wolframite-type GaTaO4 (P2/c), (001) surface, 9.9 Å film by DFT (LDA) -> electron affinity 4.31 eV
reidite (ZrSiO4) (I41/a), Au substituting for Zr, 25% Au by r²SCAN0 -> calculated widest gap near the Fermi level 3.327 eV, calculated gap between filled and empty levels 2.298 eV, net spin moment of the cell 1 μB, largest spin moment on one atom 0.421 μB [measured: undoped ZrSiO4 (amorphous): band gap 6.0 eV]
InCuGeO$_{4}$ (Cc), substitutional Ga on the Ge site, 1 in 4 by r²SCAN+rVV10 -> net spin moment of the cell 1 μB, largest spin moment on one atom 0.292 μB
Ru$_{2}$Ba$_{3}$NaO$_{9}$ (P6$_{3}$/mmc) by DFT (LDA) (remark: not the ground state) -> calculated gap between filled and empty levels 0.000 eV
Ga6Al2P4SbAs3 (Cm) by DFT (r2SCAN) -> energy of formation -0.47 eV per atom
VBiO$_{4}$ (C2), (100) surface, 12.6 Å film by MS2 -> ionization potential 7.85 eV
Hg$_{2}$CdS$_{3}$ (I-4m2), neutral Cd-site vacancy, 30-atom cell, from the pure elements by DFT-PBEsol -> defect formation energy 3.45 eV
WSSe (Pmma), sheet, 4 layers by rev-vdW-DF2 -> hole mass (harmonic mean over directions) 0.793 m_e